reaction Ti(N(CH3)2)2Cl* → Ti(N(CH3)2)2* + Cl* on N/Ti-terminated TiN(100) by harmonic transition-state theory on RPBE//rev-vdW-DF2 -> log10 of the forward rate constant in s⁻¹ at 200 °C 3.5, log10 of the forward rate constant in s⁻¹ at 300 °C 5.2, log10 of the forward rate constant in s⁻¹ at 400 °C 6.4, log10 of the backward rate constant in site⁻¹ s⁻¹ at 300 °C and unit coverages 8.4
the reaction acac* + H2O* → Hacac* + OH* on Ir(111), Hacac: acetylacetone (enol), acac: acetylacetonate by harmonic transition-state theory on RPBE//rev-vdW-DF2 -> log10 of the forward rate coefficient in s⁻¹ per surface site at 200 °C, for unit coverages of the reactants 6.1, log10 of the forward rate coefficient in s⁻¹ per surface site at 300 °C, for unit coverages of the reactants 7.1, log10 of the forward rate coefficient in s⁻¹ per surface site at 400 °C, for unit coverages of the reactants 7.8
surface reaction AlBr2I* → AlBrI* + Br* on the Al-terminated γ-TiAl(110) surface by harmonic transition-state theory on optB88-vdW//rev-vdW-DF2 (remark: the same calculation in rev-vdW-DF2 missed its lab check on barriers) -> log10 of the forward rate constant in s⁻¹ at 200 °C 11.8, log10 of the forward rate constant in s⁻¹ at 300 °C 11.9, log10 of the forward rate constant in s⁻¹ at 400 °C 12.0, log10 of the backward rate constant in site⁻¹ s⁻¹ at 300 °C and unit coverages 11.8, log10 γ at 300 °C, γ = reaction probability per gas-surface collision 0.0
scission of a ring bond in cyclo[C(CHC)CCHCHCCH(O)]*, yielding CCHCHCC(CHC)CHO*, on Ru(10-15) by harmonic transition-state theory on r²SCAN+rVV10//rev-vdW-DF2 (remark: the same calculation in rev-vdW-DF2 missed its lab check on barriers) -> log10 of the forward rate constant in s⁻¹ at 200 °C 1.1, log10 of the forward rate constant in s⁻¹ at 300 °C 3.3, log10 of the forward rate constant in s⁻¹ at 400 °C 4.8, log10(k_rev/s⁻¹) at 300 °C -4.1
elementary step CH3NH2* + * → CH3NH* + H* on Cu(111) by harmonic transition-state theory on r²SCAN+rVV10//rev-vdW-DF2 (remark: the same calculation in rev-vdW-DF2 missed its lab check on barriers) -> log10 of the forward rate constant in s⁻¹ at 200 °C -1.8, log10 of the forward rate constant in s⁻¹ at 300 °C 0.8, log10 of the forward rate constant in s⁻¹ at 400 °C 2.6, log10 of the backward rate constant in site⁻¹ s⁻¹ at 300 °C and unit coverages 4.1, log10 γ at 300 °C, γ = reaction probability per gas-surface collision -7.3
CNH2* → NH2* + C* on Mo(111) by harmonic transition-state theory on RPBE//rev-vdW-DF2 -> log10 of the forward rate constant in s⁻¹ at 200 °C 5.6, log10 of the forward rate constant in s⁻¹ at 300 °C 7.0, log10 of the forward rate constant in s⁻¹ at 400 °C 8.0
CCCHCC_ads → CHCC_ads + C2_ads on ScSi(010) (Sc/Si-term., c < a < b) by harmonic transition-state theory on rev-vdW-DF2 (remark: this method missed its lab check on barriers) -> log10 of the forward rate constant in s⁻¹ at 200 °C 1.6, log10 of the forward rate constant in s⁻¹ at 300 °C 3.6, log10 of the forward rate constant in s⁻¹ at 400 °C 5.1
the reaction CH2CHCH* + O* → CHCHCH* + OH* on Ni(111) by harmonic transition-state theory on optB88-vdW//rev-vdW-DF2 (remark: the same calculation in rev-vdW-DF2 missed its lab check on barriers) -> log10 of the forward rate coefficient in s⁻¹ per surface site at 200 °C, for unit coverages of the reactants 1.2, log10 of the forward rate coefficient in s⁻¹ per surface site at 300 °C, for unit coverages of the reactants 3.3, log10 of the forward rate coefficient in s⁻¹ per surface site at 400 °C, for unit coverages of the reactants 4.8, log10 of the backward rate constant in site⁻¹ s⁻¹ at 300 °C and unit coverages 3.6
formation of Al(CH3CH(CH2)CH3)* and (Cp)* from Al(CH3CH(CH2)CH3)(Cp)* on Al3Sc(111) with a terminating layer of Al and Sc atoms by harmonic transition-state theory on RPBE//rev-vdW-DF2 -> log10 of the forward rate constant in s⁻¹ at 200 °C 10.8, log10 of the forward rate constant in s⁻¹ at 300 °C 11.1, log10 of the forward rate constant in s⁻¹ at 400 °C 11.3, log10 of the backward rate constant in site⁻¹ s⁻¹ at 300 °C and unit coverages 3.1
elementary reaction Al(CH3CH(CH2)CH3)3(ad) → Al(CH3CH(CH2)CH3)2(ad) + CH3CH(CH2)CH3(ad) on IrAl(110) (Al/Ir-terminated) by harmonic transition-state theory on rev-vdW-DF2 (remark: this method missed its lab check on barriers; no saddle, as the path falls straight to the products) -> log10 of the forward rate constant in s⁻¹ at 200 °C 12.7, log10 of the forward rate constant in s⁻¹ at 300 °C 12.7, log10 of the forward rate constant in s⁻¹ at 400 °C 12.7, log10 of the backward rate constant in site⁻¹ s⁻¹ at 300 °C and unit coverages 3.4, log10 γ at 300 °C, γ = reaction probability per gas-surface collision 0.0
Ta(NH2)F5* dissociation into TaF5* + NH2* on the nitrogen-terminated (10-11) surface of ε-TaN by harmonic transition-state theory on optB88-vdW//rev-vdW-DF2 (remark: the same calculation in rev-vdW-DF2 missed its lab check on barriers; a bond is so stretched that an adsorbate may be little more than its pieces; the barrier may be far too high, as the path may not begin at the reactant's lowest pose) -> log10 of the forward rate constant in s⁻¹ at 200 °C 4.2, log10 of the forward rate constant in s⁻¹ at 300 °C 6.0, log10 of the forward rate constant in s⁻¹ at 400 °C 7.2
decomposition of the HF adsorbate to F and H adatoms on aluminum-terminated Al3Ta(110) by harmonic transition-state theory on optB88-vdW//rev-vdW-DF2 (remark: the same calculation in rev-vdW-DF2 missed its lab check on barriers) -> log10 of the forward rate constant in s⁻¹ at 200 °C 11.4, log10 of the forward rate constant in s⁻¹ at 300 °C 11.4, log10 of the forward rate constant in s⁻¹ at 400 °C 11.4, log10 of the backward rate constant in site⁻¹ s⁻¹ at 300 °C and unit coverages -0.1, log10 γ at 300 °C, γ = reaction probability per gas-surface collision -0.2
surface decomposition of CH3C(CH3)N* to CH3C(CH2)N* + H* on the Si termination of TaSi2(10-12) by harmonic transition-state theory on rev-vdW-DF2 (remark: this method missed its lab check on barriers) -> log10 of the forward rate constant in s⁻¹ at 200 °C 1.8, log10 of the forward rate constant in s⁻¹ at 300 °C 3.6, log10 of the forward rate constant in s⁻¹ at 400 °C 4.9
reaction CH3OH* → CH3* + OH* on Rh(111) precovered with 1.9 acac per nm², 1.57 nm² cell, acac: acetylacetonate by harmonic transition-state theory on RPBE//rev-vdW-DF2 -> log10 of the forward rate constant in s⁻¹ at 200 °C -7.5, log10 of the forward rate constant in s⁻¹ at 300 °C -3.9, log10 of the forward rate constant in s⁻¹ at 400 °C -1.3, log10 of the backward rate constant in site⁻¹ s⁻¹ at 300 °C and unit coverages -3.1, log₁₀ of the reaction probability per gas-surface collision at 300 °C, without blocking by the layer -20.9
elementary step WOBr2* + * → WOBr* + Br* on W(110) by harmonic transition-state theory on rev-vdW-DF2 (remark: this method missed its lab check on barriers; an earlier saddle may be higher) -> log10 of the forward rate constant in s⁻¹ at 200 °C 12.9, log10 of the forward rate constant in s⁻¹ at 300 °C 12.8, log10 of the forward rate constant in s⁻¹ at 400 °C 12.7, log10 of the backward rate constant in site⁻¹ s⁻¹ at 300 °C and unit coverages 4.1
the reaction Pt(CH3)2(CO)2* → Pt(CH3)2(CO)* + CO* on Si-terminated PtSi(011) (axes b < a < c) by harmonic transition-state theory on optB88-vdW//rev-vdW-DF2 (remark: the same calculation in rev-vdW-DF2 missed its lab check on barriers; it probably has a faster way to split) -> log10 of the forward rate constant in s⁻¹ at 200 °C 6.7, log10 of the forward rate constant in s⁻¹ at 300 °C 7.8, log10 of the forward rate constant in s⁻¹ at 400 °C 8.5, log10 of the backward rate constant in site⁻¹ s⁻¹ at 300 °C and unit coverages 7.8, log10 γ at 300 °C, γ = reaction probability per gas-surface collision 0.0
the reaction SiCl2CH2CHCH2* → SiClCH2CHCH2* + Cl* on Si-terminated MnP-type RhSi(011) (axes b < a < c) by harmonic transition-state theory on rev-vdW-DF2 (remark: this method missed its lab check on barriers; no saddle, as the path falls straight to the products) -> log10 of the forward rate constant in s⁻¹ at 200 °C 12.6, log10 of the forward rate constant in s⁻¹ at 300 °C 12.7, log10 of the forward rate constant in s⁻¹ at 400 °C 12.7, log10 of the backward rate constant in site⁻¹ s⁻¹ at 300 °C and unit coverages 8.6
dissociation of adsorbed CHOH into HCO* and H* on Si-terminated t-MoSi2(112) (tetragonal) by harmonic transition-state theory on r²SCAN+rVV10//rev-vdW-DF2 (remark: the same calculation in rev-vdW-DF2 missed its lab check on barriers; the surface itself rearranges) -> log10 of the forward rate constant in s⁻¹ at 200 °C 5.3, log10 of the forward rate constant in s⁻¹ at 300 °C 6.8, log10 of the forward rate constant in s⁻¹ at 400 °C 7.8
bond-breaking step that turns adsorbed SiHCl2 into adsorbed SiHCl plus chlorine adatom on Co/Si-terminated CoSi(100) by harmonic transition-state theory on optB88-vdW//rev-vdW-DF2 (remark: the same calculation in rev-vdW-DF2 missed its lab check on barriers) -> log10 of the forward rate constant in s⁻¹ at 200 °C 10.6, log10 of the forward rate constant in s⁻¹ at 300 °C 11.0, log10 of the forward rate constant in s⁻¹ at 400 °C 11.3, log10 of the backward rate constant in site⁻¹ s⁻¹ at 300 °C and unit coverages 11.8
transfer of one fluorine atom from adsorbed Mo(NH2)F to the Mo/N-terminated β-Mo2N(001) surface to leave adsorbed Mo(NH2) by harmonic transition-state theory on rev-vdW-DF2 (remark: this method missed its lab check on barriers; the program warned about an electronic state) -> log10 of the forward rate constant in s⁻¹ at 200 °C 1.6, log10 of the forward rate constant in s⁻¹ at 300 °C 3.6, log10 of the forward rate constant in s⁻¹ at 400 °C 5.0, log10 of the backward rate constant in site⁻¹ s⁻¹ at 300 °C and unit coverages 10.0
formation of Ti(N(CH3)2)2Cl* and AlCl4* from Ti(N(CH3)2)2Cl2* and AlCl3* on the Al termination of Al3Ti(110) by harmonic transition-state theory on rev-vdW-DF2 (remark: this method missed its lab check on barriers; further bonds break past the saddle) -> log10 of the forward rate coefficient in s⁻¹ per surface site at 200 °C, for unit coverages of the reactants 6.0, log10 of the forward rate coefficient in s⁻¹ per surface site at 300 °C, for unit coverages of the reactants 7.3, log10 of the forward rate coefficient in s⁻¹ per surface site at 400 °C, for unit coverages of the reactants 8.1, log10 of the backward rate constant in site⁻¹ s⁻¹ at 300 °C and unit coverages 9.9
reaction Al(CH3CH(CH2)CH3)3* → Al(CH3CH(CH2)CH3)2* + CH3CH(CH2)CH3* on Al/Ni-terminated NiAl(110) precovered with 12.2 Al per nm², surface cell area 1.64 nm² by harmonic transition-state theory on RPBE//rev-vdW-DF2 (remark: may be too fast, as any rise to the separated fragments isn't counted; the reactant is unbound in this method, so this means little) -> log10 of the forward rate constant in s⁻¹ at 200 °C 12.5, log10 of the forward rate constant in s⁻¹ at 300 °C 12.6, log10 of the forward rate constant in s⁻¹ at 400 °C 12.6
elementary step BH3* + * → BH2* + H* on Co(0001) by harmonic transition-state theory on rev-vdW-DF2 (remark: this method missed its lab check on barriers) -> log10 of the forward rate constant in s⁻¹ at 200 °C 10.7, log10 of the forward rate constant in s⁻¹ at 300 °C 11.3, log10 of the forward rate constant in s⁻¹ at 400 °C 11.7, log10 of the backward rate constant in site⁻¹ s⁻¹ at 300 °C and unit coverages 10.7, log10 γ at 300 °C, γ = reaction probability per gas-surface collision 0.0
reaction N2* → 2 N* on Si-terminated NiSi2(111) by harmonic transition-state theory on optB88-vdW//rev-vdW-DF2 (remark: the same calculation in rev-vdW-DF2 missed its lab check on barriers; the surface itself rearranges; a much lower path may exist) -> log10 of the forward rate constant in s⁻¹ at 200 °C -17.8, log10 of the forward rate constant in s⁻¹ at 300 °C -13.1, log10 of the forward rate constant in s⁻¹ at 400 °C -9.8, log10 of the backward rate constant in site⁻¹ s⁻¹ at 300 °C and unit coverages -1.1, log10 γ at 300 °C, γ = reaction probability per gas-surface collision -25.2
the reaction SiI3CH2CHCH2* → CH2CHCH2* + SiI3* on Si-terminated CoSi2(111) by harmonic transition-state theory on RPBE//rev-vdW-DF2 (remark: the reactant is unbound in this method, so this means little) -> log10 of the forward rate constant in s⁻¹ at 200 °C -0.8, log10 of the forward rate constant in s⁻¹ at 300 °C 1.8, log10 of the forward rate constant in s⁻¹ at 400 °C 3.6
surface decomposition of SiHF2* to SiF2* + H* on the Si termination of Mo3Si(110) by harmonic transition-state theory on RPBE//rev-vdW-DF2 -> log10 of the forward rate constant in s⁻¹ at 200 °C 8.9, log10 of the forward rate constant in s⁻¹ at 300 °C 9.7, log10 of the forward rate constant in s⁻¹ at 400 °C 10.2, log10 of the backward rate constant in site⁻¹ s⁻¹ at 300 °C and unit coverages 12.5
dissociation of adsorbed CCCC into 2 adsorbed C2 on the Al/Rh-terminated RhAl(110) surface by harmonic transition-state theory on rev-vdW-DF2 (remark: this method missed its lab check on barriers) -> log10 of the forward rate constant in s⁻¹ at 200 °C -0.7, log10 of the forward rate constant in s⁻¹ at 300 °C 1.7, log10 of the forward rate constant in s⁻¹ at 400 °C 3.3, log10 of the backward rate constant in site⁻¹ s⁻¹ at 300 °C and unit coverages -2.1